Computed values

Calculations on SiH2(NHtBu)2 adsorbed on bare bixbyite In2O3(111) (coverage 0.56 per nm², intact) with r2SCAN+rVV10 (remark: at best metastable, as a reacted form is lower in r2SCAN+rVV10) yield a closest bonding distance of adsorbate N to surface In of 2.24 Å, a closest bonding distance of adsorbate Si to surface O of 1.73 Å, a N-H(ads)···O hydrogen bond length (shortest, H···O) of 2.28 Å, a maximum adsorption-induced Si–N bond length change of 0.236 Å, a maximum adsorption-induced C–N bond length change of 0.029 Å and a maximum adsorption-induced Si–H bond length change of 0.024 Å.